Q: What does DFT (LDA) give for HfO<sub>2</sub> (Pca2₁) doped with Ti at 6.25% of the cation sublattice (film orientation (111), biaxial strain +1%, alloy model: one Hf<sub>30</sub>Ti<sub>2</sub>O<sub>64</sub> SQS, domain state: single, tensor axes: 1 = long axis, 3 = P direction from the fluorite reference) (remark: not checked against measurements)?
A: The elastic stiffness constant C<sub>11</sub> is 371 GPa, the elastic stiffness constant C<sub>22</sub> is 401 GPa, the elastic stiffness constant C<sub>33</sub> is 393 GPa, the elastic stiffness constant C<sub>23</sub> is 127 GPa, the elastic stiffness constant C<sub>13</sub> is 106 GPa and the elastic stiffness constant C<sub>12</sub> is 139 GPa.

Q: What does hybrid DFT (HSE06) give for In-doped wurtzite GaN with In on 16.7% of cation sites (single-domain, fully relaxed Ga<sub>40</sub>In<sub>8</sub>N<sub>48</sub> supercell, one special quasi-random structure) (remark: not checked against measurements)?
A: The elastic stiffness constant C<sub>11</sub> is 336 GPa, the elastic stiffness constant C<sub>12</sub> is 129 GPa, the elastic stiffness constant C<sub>13</sub> is 98 GPa, the elastic stiffness constant C<sub>33</sub> is 363 GPa and the elastic stiffness constant C<sub>44</sub> is 90 GPa.